First-principles data

LDA run on PtAl4Si (R-3m), neutral Al-on-Si antisite, 24-atom cell (remark: doubtful) finished: average DOS within approximately ±0.4 eV of the Fermi level = 0.335 states/eV per atom
r²SCAN run on rhombohedral Tl2ScRbI6 (R3, No. 146), neutral Rb_{Tl} (site 1 of 2), supercell size: 30 atoms, reference: pure elements finished: formation energy = -1.96 eV
r²SCAN run on monoclinic Sn3Ge4Te7 (Cm, No. 8) finished: computed maximum bandgap in the neighbourhood of the Fermi energy = 0.562 eV, computed ε(lowest unoccupied) − ε(highest occupied) = 0.562 eV
BLYP run on AlBN2 (Pc), (010) surface, 16.9 Å film (remark: doubtful: it includes the strain energy of another functional's geometry) finished: γ_surf = 2.03 J m-2